First-principles data

- HgCu3Cs2F12 (space group C2/m): r2SCAN theoretical E_gap 0.0 eV
- WNb2TaTe8 (space group Imm2): HSE06 theoretical E_gap 0.2 eV
- ZrP2O7 (space group Pnnm): HSE06 theoretical E_gap 6.1 eV
- Ca3P3N7 (space group P2/c): GW (G₀W₀@r2SCAN) theoretical E_gap 5.5 eV
- Cd2Na2CsF7 (space group I4/mmm): r2SCAN theoretical E_gap 4.2 eV
- Al16Ni3Y4 (space group P4/mmm): r2SCAN theoretical E_gap 0.0 eV
- Ba3(PO4)2 (space group P21/c): HSE06 theoretical E_gap 5.8 eV
- WSe6ICl6 (space group P-1): HSE06 theoretical E_gap 1.1 eV
- IrCo4Ta (space group F-43m): HSE06 theoretical E_gap 0.0 eV
- Mo6SnTe6 (space group C2/m): r2SCAN+rVV10 theoretical E_gap 0.0 eV
- Zn4Au2Ag5 (space group C2/m): r2SCAN theoretical E_gap 0.0 eV
- SnP4O12 (space group Pbcn): r2SCAN theoretical E_gap 4.5 eV
- LaAm4O(BO3)3 (space group Cm): r2SCAN theoretical E_gap 0.0 eV
- InK2RbCl6 (space group R3): r2SCAN+rVV10 theoretical E_gap 4.5 eV
- K2PbHgI4 (space group C2/m): HSE06 theoretical E_gap 3.1 eV
- Ni3Fe3P2 (space group C2): HSE06 theoretical E_gap 0.0 eV